[r2SCAN] SrRh2Zn2B [P4/mmm]: volume per atom = 16.6 A^3/atom
[r2SCAN] ZrTi5C3 [C2/m]: unscreened plasma frequency = 3.02 eV, vF,rms = 2.85 ×10⁵ m/s, bulk resistivity × electron mean free path = 16.5 ×10⁻¹⁶ Ω m², smallest intraband plasma frequency = 2.71 eV, ωp,max = 3.18 eV, best-axis ρλ = 14.9 ×10⁻¹⁶ Ω m²